Simulation summary

formula  space group  case  functional  remark  result
ZnInGaO4  R3m  tantalum dopant on a zinc site, ordered host, defect charge +3, defect density 1E20/cm³, carrier scattering of phonons omitted, direction-averaged  PBEsol (partly with r²SCAN force constants) + T-matrix and Boltzmann transport  the same calculation in r2SCAN missed its lab check on dopants that give free carriers; the defect's scattering is probably a little low; the real, disordered material conducts heat much less well  κL (300 K, defect IFC perturbation only) 17.4 W/m-K
4H-SiC  -  cadmium dopant on a silicon site, 4H polytype, Si(h) site, q = -2, no phonon-carrier scattering, defect concentration 1×10²⁰ cm⁻³, directionally averaged  PBEsol (partly with r²SCAN force constants) + T-matrix and Boltzmann transport  the same calculation in r2SCAN missed its lab check on dopants that give free carriers; from a small supercell, whose images affect the defect strongly  κL (300 K, defect mass perturbation only) 165 W/m-K
periclase (MgO)  -  boron dopant on a magnesium site, neutral charge state, spin S = 1/2, off-site relaxation of boron, concentration 1x10^20 cm^-3  r²SCAN + T-matrix and Boltzmann transport  this method missed its lab check; leaves out scattering by the defect's spin or reorientation  κL (300 K, defect mass perturbation only) 51.4 W/m-K; κL (300 K, defect IFC perturbation only) 39.5 W/m-K
wurtzite AlN  -  lithium dopant on an aluminum site, [defect] = 1×10²⁰ cm⁻³, q = -2, ignoring scattering from mobile carriers  HSE06 (partly with r²SCAN force constants) + T-matrix and Boltzmann transport  the same calculation in r2SCAN missed its lab check on dopants that give free carriers; the defect's scattering is probably a little low  phonon thermal conductivity normal to the c-axis at room temperature 228 W/m-K; lattice thermal conductivity along the c axis at room temperature 206 W/m-K
zinc-blende GeSi  F-43m  Re on Si's site, ordered model, charge -1, no free-carrier scattering, 1e20 defects/cm³  r²SCAN + T-matrix and Boltzmann transport  this method missed its lab check on dopants that give free carriers; the real, disordered material conducts heat much less well  κL (300 K, defect mass perturbation only) 42.4 W/m-K; κL (300 K, defect IFC perturbation only) 85.4 W/m-K
α-Al2O3  R-3c  Cd on Al's site, charge -1, no free-carrier scattering, 1e20 defects/cm³, averaged over directions  PBEsol (partly with r²SCAN force constants) + T-matrix and Boltzmann transport  the same calculation in r2SCAN missed its lab check on dopants that give free carriers; may not be converged in the phonon mesh  κL (300 K, defect mass perturbation only) 28.4 W/m-K
cubic BN  -  hydrogen dopant on a nitrogen site, net charge +1, 1 unpaired e⁻, 1E20 defects/cc, free-carrier scattering omitted  r²SCAN + T-matrix and Boltzmann transport  this method missed its lab check on dopants that give free carriers; the defect's scattering is probably a little low; leaves out scattering by the defect's spin or reorientation  lattice contribution to thermal conductivity at room temperature including boundary scattering with Lb = 20 nm 49.7 W/m-K; lattice contribution to thermal conductivity at room temperature including boundary scattering with Lb = 100 nm 104 W/m-K; lattice contribution to thermal conductivity at room temperature including boundary scattering with Lb = 1000 nm 165 W/m-K
diamond cubic Si  Fd-3m  Si vacancy, defect charge +2, carrier-phonon scattering not included  r²SCAN + T-matrix and Boltzmann transport  this method missed its lab check on dopants that give free carriers; the change in the bonds probably reaches beyond the atoms calculated; rough, as it's largely extrapolated to long waves; a lower structure may have been missed; this charge state may not be the stable one; rough, as an atom is too loosely held to be harmonic; sensitive to a small gap between the defect's levels  lattice thermal conductivity at room temperature for a defect concentration of 1 × 10²¹ cm⁻³ 15.1 W/m-K
wurtzite GaN  -  silicon dopant on a nitrogen site, charge state -1, free-carrier scattering neglected, defect concentration 1 × 10²⁰ cm⁻³, directionally averaged  PBEsol (partly with r²SCAN force constants) + T-matrix and Boltzmann transport  the same calculation in r2SCAN missed its lab check on dopants that give free carriers; the defect's scattering is probably a little low; the change in the bonds probably reaches beyond the atoms calculated  κL (300 K, defect IFC perturbation only) 120 W/m-K
beta-Si3N4  P63/m  C on N's site, 2c (on the threefold axis) N site, neutral, 1 unpaired electron, averaged over directions  HSE06 (partly with r²SCAN force constants) + T-matrix and Boltzmann transport  the same calculation in r2SCAN missed its lab check; leaves out scattering by the defect's spin or reorientation; this method makes the pure crystal's conductivity far too high  lattice contribution to the thermal conductivity at room temperature with 1 × 10¹⁷ defects per cm³ 204 W/m-K; phononic thermal conductivity at room temperature with 1 × 10¹⁸ defects per cubic centimeter 204 W/m-K; phonon thermal conductivity at room temperature and a defect density of 1 × 10¹⁹ cm⁻³ 201 W/m-K; lattice thermal conductivity κL (300 K, 1e20 defects/cm³) 178 W/m-K; lattice thermal conductivity at room temperature for a defect concentration of 1 × 10²¹ cm⁻³ 107 W/m-K
zinc-blende GaSb  F-43m  P on Ga's site, neutral  r²SCAN + T-matrix and Boltzmann transport  this method missed its lab check; rough, as its electronic state depends on the k-points  lattice contribution to the thermal conductivity at room temperature with 1 × 10¹⁷ defects per cm³ 35.7 W/m-K; phononic thermal conductivity at room temperature with 1 × 10¹⁸ defects per cubic centimeter 32.3 W/m-K; phonon thermal conductivity at room temperature and a defect density of 1 × 10¹⁹ cm⁻³ 22.8 W/m-K; lattice thermal conductivity κL (300 K, 1e20 defects/cm³) 12.0 W/m-K; lattice thermal conductivity at room temperature for a defect concentration of 1 × 10²¹ cm⁻³ 3.99 W/m-K
bixbyite In2O3  Ia-3  iron interstitial, q = +2, S = 4/2, without phonon–carrier scattering, n_def = 1×10²⁰ cm⁻³  r²SCAN + T-matrix and Boltzmann transport  this method missed its lab check on dopants that give free carriers; the defect's scattering is probably a little low; leaves out scattering by the defect's spin or reorientation; may not be converged in the phonon mesh; rough, as an atom is too loosely held to be harmonic  lattice contribution to thermal conductivity at room temperature including boundary scattering with Lb = 20 nm 3.04 W/m-K; lattice contribution to thermal conductivity at room temperature including boundary scattering with Lb = 100 nm 4.26 W/m-K; lattice contribution to thermal conductivity at room temperature including boundary scattering with Lb = 1000 nm 6.20 W/m-K
corundum-type Ga2O3  -  hafnium dopant on a gallium site, q = +1, without phonon-carrier scattering, orientational average  HSE06 (partly with r²SCAN force constants) + T-matrix and Boltzmann transport  the same calculation in r2SCAN missed its lab check on dopants that give free carriers; the defect's scattering is probably a little low  lattice contribution to the thermal conductivity at room temperature with 1 × 10¹⁷ defects per cm³ 14.7 W/m-K; phononic thermal conductivity at room temperature with 1 × 10¹⁸ defects per cubic centimeter 14.7 W/m-K; phonon thermal conductivity at room temperature and a defect density of 1 × 10¹⁹ cm⁻³ 14.4 W/m-K; lattice thermal conductivity κL (300 K, 1e20 defects/cm³) 12.7 W/m-K; lattice thermal conductivity at room temperature for a defect concentration of 1 × 10²¹ cm⁻³ 8.06 W/m-K
zinc-blende AlAs  -  silicon interstitial, [defect] = 1×10²⁰ cm⁻³, q = +2, ignoring scattering from mobile carriers  PBEsol (partly with r²SCAN force constants) + T-matrix and Boltzmann transport  the same calculation in r2SCAN missed its lab check on dopants that give free carriers; the defect's scattering is probably a little low  lattice contribution to thermal conductivity at room temperature including boundary scattering with Lb = 20 nm 5.44 W/m-K; lattice contribution to thermal conductivity at room temperature including boundary scattering with Lb = 100 nm 10.1 W/m-K; lattice contribution to thermal conductivity at room temperature including boundary scattering with Lb = 1000 nm 17.4 W/m-K
C  Fd-3m  interstitial N, charge +1, no free-carrier scattering  HSE06 (partly with r²SCAN force constants) + T-matrix and Boltzmann transport  the same calculation in r2SCAN missed its lab check on dopants that give free carriers; from a small supercell, whose images affect the defect strongly  lattice contribution to the thermal conductivity at room temperature with 1 × 10¹⁷ defects per cm³ 2590 W/m-K; phononic thermal conductivity at room temperature with 1 × 10¹⁸ defects per cubic centimeter 2390 W/m-K; phonon thermal conductivity at room temperature and a defect density of 1 × 10¹⁹ cm⁻³ 1570 W/m-K; lattice thermal conductivity κL (300 K, 1e20 defects/cm³) 584 W/m-K
cubic GaAs  -  nitrogen interstitial, [defect] = 1×10²⁰ cm⁻³, q = -1, ignoring scattering from mobile carriers  HSE06 (partly with r²SCAN force constants) + T-matrix and Boltzmann transport  the same calculation in r2SCAN missed its lab check on dopants that give free carriers; the defect's scattering is probably a little low; from a small supercell, whose images affect the defect strongly; rough, as an atom is too loosely held to be harmonic  lattice contribution to thermal conductivity at room temperature including boundary scattering with Lb = 20 nm 5.42 W/m-K; lattice contribution to thermal conductivity at room temperature including boundary scattering with Lb = 100 nm 9.77 W/m-K; lattice contribution to thermal conductivity at room temperature including boundary scattering with Lb = 1000 nm 14.5 W/m-K